Simulation summary

| Compound | Case | Method | Remark | net growth per cycle (GPC) of Ru at 100 °C [atoms/nm²] | net growth per cycle (GPC) of Ru at 200 °C [atoms/nm²] | net growth per cycle (GPC) of Ru at 300 °C [atoms/nm²] | net growth per cycle (GPC) of Ru at 400 °C [atoms/nm²] |
|---|---|---|---|---|---|---|---|
| thermal Ru ALD on Ru(0001) with Ru(MeCp)2 as precursor and H$_2$ as the subsequent co-reactant | doses: 10 Pa for 2 s then 100 Pa for 10 s, with 5 s purges | a mean-field microkinetic model on rev-vdW-DF2 (worse than guessing on published processes) | this model missed its lab check; the model has no sink for the precursor's carbon, so any that stays limits growth; no growth of Ru, with solid C favoured; that may be false, as this functional puts deposition too far uphill | 0.00 | 0.00 | 0.00 | 0.096 |